DFT results

AlH3(N(CH3)3) adsorbed on Al/Ir-terminated IrAl(110) / RPBE//rev-vdW-DF2 (remark: the same calculation in rev-vdW-DF2 missed its lab check on binding energies) / Gibbs free energy change on adsorption (harmonic) at 200 °C and 10 Pa -1.44 eV / Gibbs free energy change on adsorption (harmonic) at 300 °C and 10 Pa -1.18 eV / Gibbs free energy change on adsorption (harmonic) at 400 °C and 10 Pa -0.93 eV
SiI₃OC(CH₃)(CHC(CH₃)(O)) adsorbed on Co/Si-terminated CoSi₂(110) / rev-vdW-DF2 (remark: this method missed its lab check on binding energies; a lower, chelated state may have been missed) / Gibbs free energy change on adsorption (harmonic) at 200 °C and 10 Pa -0.54 eV / Gibbs free energy change on adsorption (harmonic) at 300 °C and 10 Pa -0.19 eV / Gibbs free energy change on adsorption (harmonic) at 400 °C and 10 Pa 0.14 eV